Compound & Case & Theory & Remark & ΔEsw (switching barrier) [meV per formula unit] \\
\hline
GaN (wurtzite), Ca content 4.17% and Sn content 4.17% of cation sites & stress-free, single Ga44Ca2Sn2N48 special quasirandom structure, lowest-barrier path found without constraints for polarization reversal in 48 formula units & r2SCAN+rVV10 & not checked against measurements & 108.8 \\
polar orthorhombic (Pca21) HfO2 with Y on 6.25% of the cation sites and Nb on 6.25% of the cation sites & (001)-oriented film at +2% biaxial strain, single Hf28Y2Nb2O64 special quasirandom structure, lowest unconstrained polarization-switching path found for 32 formula units & HSE06 on r2SCAN+rVV10 geometries & not checked against measurements; the path passes a structure below both polar states; its saddle is one of uniform reversal & 2.2 \\